[r2SCAN+rVV10] surface-hydroxylated m-ZrO2(-111) having 4.5 bridging hydroxyls (OH) per nm² and then taking up 6.0 HCl/nm², reaction HCl(g) → HCl(surface, split or whole), 1.33 nm² surface cell (remark: not checked against measurements; a rebuilt layer, which a real surface needn't reach): mean reaction energy (from zero up to this coverage) = -1.34 eV, mean reaction energy (from 4.5 per nm² up to this coverage) = -0.49 eV
[PBEsol on rescaled r2SCAN geometries] Mo in Im-3m, free-standing 1.1 nm thick (100) film, 7 atomic layers, with 10.1 Cl atoms/nm² adsorbed in an ordered layer on the top face (remark: this method missed its lab check on elements' work functions): work function (mean of the top and bottom faces) = 4.43 eV
[DFT (PBEsol)] lanthanum- and antimony-doped TiO2 anatase (1 La and 1 Sb in place of titanium in 8 formula units), most stable configuration found, fully relaxed cell, P1 symmetry (remark: not checked against measurements): lowest zone-center optical phonon (24-atom cell, no LO-TO splitting) = 41 cm-1, highest zone-center optical phonon (24-atom cell, no LO-TO splitting) = 870 cm-1
[DD-r2SCAN] monoclinic hafnium oxide in P2_1/c, substitutional Se impurity at the O site, O site surrounded by 4 Hf atoms averaging 2.20 Å away, m_tot(q = +4) = 0 μB, m_tot(q = +3) = 1 μB, q = +3 not in its ground-state configuration (remark: it has rearranged away from the named sites; one charge is never the lowest (negative U); an unsure charge correction; the host also self-traps holes; such barriers missed their lab check, and real ones can be far lower): classical capture barrier from the configuration-coordinate curves (hole capture at charge +3) = 0.10 eV, Marcus capture barrier (hole capture at charge +3) = 0.08 eV
[DFT (PBEsol)] nickel disilicide, A-type step on the (111) surface, C1 (fluorite), unreconstructed, vicinal plane: (335), terrace: 12.1 Å wide with a complete Si-Ni-Si top layer, step: one layer high and stoichiometric, edge: most stable in PBEsol at the centre of the chemical potential window, lowest coordination number: 5 (silicon): lowering of the step energy by relaxation (per period) = 236 meV, number of missing neighbours per period (within 2.80 Å, beyond the terraces') = 2.67, step period = 3.81 Å, step height = 3.11 Å
[HSE06-D3(BJ)//r2SCAN+rVV10 with a CCSD(T) cluster correction] Si(111), with one H on each top Si atom, etch step (*Si)SiHF2 + H2O(g) → *SiH + SiHF2(OH)(g) (H2O breaking the last Si-Si back bond), 1.15 nm² cell (remark: r2SCAN+rVV10 missed its lab check on barriers): activation barrier (from the adsorbed state) = 1.49 eV, transition-state energy (relative to the separated reactants) = 1.29 eV, reverse barrier (from the adsorbed products) = 2.49 eV, overall barrier (largest rise from any state to a later one, desorption included) = 1.49 eV
[DFT (r2SCAN)] IGZO in P2/m, N interstitial, cation-ordered structure, total magnetic moment 0 μB for q = +5 and 1 μB for q = +4 (remark: one charge is never the lowest (negative U); an unsure charge correction; one charge would lose its carrier to a band; from an extrapolated curve; such values missed their lab check): relaxation energy (charge +5, from the geometry of charge +4) = 1.41 eV, Huang Rhys factor (charge +5, from the geometry of charge +4) = 54
[DFT (PBEsol)] Σ13 (001) twist grain boundary in fcc Al (remark: the same calculation in r2SCAN missed its lab check): grain boundary energy = 0.395 J/m²
[CCSD(T)//ωB97X-D3(BJ)] the gas-phase oxidative addition RhCp + CH3CH2I → Rh(C2H5)CpI (remark: the same calculation in ωB97M-V missed its lab check on transition metals' reaction enthalpies): reaction enthalpy at 298 K = -289.8 kJ/mol
[r2SCAN on r2SCAN+rVV10 geometries] carbon-doped oxide (SiCOH) with two CH3 for every three Si (amorphous Si27C18O45H54 model), reaction Si-O + HBr → Si-Br + H-O of one molecule with one Si-O bond, scission of one 1.63 Å bond chosen for its low-lying transition state, with 3 O and 1 C around the attacked silicon and 2 Si subtending 140° at the leaving oxygen (remark: not checked against measurements; the glass is a bond-switching model): energy of the molecule beside the bond before it reacts (relative to the free gas and the empty glass) = -0.12 eV
[DFT (r2SCAN)] amorphous SiO2 with 1.4 free OH per nm², one impact of a neutral 25 eV Ar atom, incident along the normal, on a line that passes 1.52 Å from O 3.6 Å below the top and 1.12 Å from O 6.3 Å below the top, slab at 0 K, at the moment of the greatest force on the projectile (remark: not checked against measurements; one trajectory, not a mean; a learned potential made the glass): potential energy (relative to the slab at rest and the projectile far away) = 15.14 eV
[r2SCAN+rVV10] CO on clean β-Mo2N(001), molecular adsorbate, areal density 0.69 nm⁻² (remark: the surface is metastable, as it has a lower form): shortest bond from adsorbate O to surface Mo = 2.32 Å, shortest bond from adsorbate C to surface Mo = 2.14 Å, largest change in C-O bond length on adsorption = 0.147 Å
[rev-vdW-DF2] surface-bound AlBrCl3 on aluminum-terminated Al3Ti(110) (remark: some starts fell apart, so it may be short-lived): shortest bond from adsorbate Br to surface Al = 2.69 Å, shortest bond from adsorbate Cl to surface Al = 2.52 Å, Al-Br bond length within the adsorbate = 2.39 Å, longest Al-Cl bond length within the adsorbate = 2.23 Å
[scalar-relativistic LDA] Cl + Nb system (two neutral atoms in free space), zero of energy at infinitely separated atoms, lowest electronic state obtained (remark: not checked against measurements): interaction energy (0.25 Å apart) = 7596.3 eV, interaction energy (0.3 Å apart) = 4984.4 eV, interaction energy (0.35 Å apart) = 3469.9 eV, interaction energy (0.4 Å apart) = 2462.8 eV, interaction energy (0.45 Å apart) = 1749.8 eV, interaction energy (0.5 Å apart) = 1276.5 eV
[RPBE//rev-vdW-DF2] reaction Ru(CH2CHCH2)2* + O* → Ru(CH2CHCH2)(CH2CHCH)* + OH* on the Ru(0001) surface (remark: this method puts whole depositions too far uphill): reaction energy (each species adsorbed separately) = 0.14 eV
[BEEF-vdW on rev-vdW-DF2 geometries] Al2O3(0001) (α phase, clean surface), ordered monolayer of the phosphonic acid C11H23O3P (R-PO(OH)2 → RPO3H* + H*, R = undec-10-enyl, H* on a surface anion) (remark: this kind of calculation missed its lab check; at one density or more, protons moved, so the layer isn't quite the equation's product; at one density or more, includes a rearrangement of the surface): packing density with the lowest energy per molecule (out of 2.56, 3.41 and 5.11) = 2.56 molecules/nm²
[RPBE//rev-vdW-DF2] the reaction SiN(CH3)2* + H* → HN(CH3)2* + Si* on Si-terminated tetragonal WSi2(112) (remark: the saddle is only one stage's, and another may be higher; DFT didn't follow the whole path): activation barrier from the separately adsorbed reactants = 1.10 eV
[scalar-relativistic r2SCAN] Cd + I system (two neutral atoms in free space), interaction energy as a fraction of the bare internuclear repulsion, lowest state identified (remark: not checked against measurements): screening function (0.8 Å apart) = 0.0158, screening function (0.9 Å apart) = 0.0113, screening function (1 Å apart) = 0.00800, screening function (1.1 Å apart) = 0.00560, screening function (1.2 Å apart) = 0.00393, screening function (1.3 Å apart) = 0.00277
[rev-vdW-DF2] surface-bound SiHCl2 on silicon-terminated Mo5Si3(110) (remark: this method missed its lab check): formation energy (against HCl(g), SiH4(g) and H2(g)) = -3.19 eV
[DFT (r2SCAN)] rock salt GaN with Sc on 16.7% of the cation sites, stress-free, one quasi-random Ga40Sc8N48 cell (remark: the same calculation in r2SCAN+rVV10 missed its lab check): energy relative to the wurtzite phase = 649.8 meV per formula unit
[r2SCAN-D4//ωB97X-D3(BJ)] gas-phase dissociative electron attachment e⁻ + SiMeF → SiF⁻ + CH3 (remark: not checked against measurements): thermochemical threshold energy at 0 K = 1.97 eV
[scalar-relativistic LDA] Zn + Pd system (two neutral atoms in free space), energies in the center-of-mass system, collision at zero impact parameter, lowest state found (remark: not checked against measurements): distance of closest approach (at 1 eV) = 1.788 Å, distance of closest approach (at 3 eV) = 1.698 Å, distance of closest approach (at 10 eV) = 1.533 Å, distance of closest approach (at 30 eV) = 1.330 Å, distance of closest approach (at 100 eV) = 1.079 Å, distance of closest approach (at 300 eV) = 0.842 Å
[ωB97M-V/SMD//B3LYP-D4] first transition state in the aqueous cleavage of the Si-Si bond of Si(OH)2F-SiH3 (a cluster model of silicon) by F⁻, 3 further explicit waters, etchant at 1 mol/L, associative path; at this point: Si-F forms: Si-Si Wiberg bond order (bond to the leaving group) = 0.90, intrinsic atomic orbital charge on the central Si = 1.58 e, intrinsic atomic orbital charge on the leaving Si = 0.30 e, Si-F Wiberg bond order (forming bond) = 0.15
[PBEsol + harmonic transition-state theory on rescaled r2SCAN geometries and vibrations] NbC in Fm-3m, H migration by the interstitial mechanism, no tunneling (remark: not checked against measurements; the barrier differs much at the rougher settings that chose the path; most of the impurity would be trapped at vacancies, so a measured diffusivity would be lower): log10 of the diffusivity in m²/s (100 °C) = -9.6, log10 of the diffusivity in m²/s (400 °C) = -8.1, log10 of the diffusivity in m²/s (800 °C) = -7.4, activation energy of diffusion (Arrhenius slope at 400 °C) = 0.26 eV, log10 of the diffusion prefactor D0 in m²/s (400 °C) = -6.2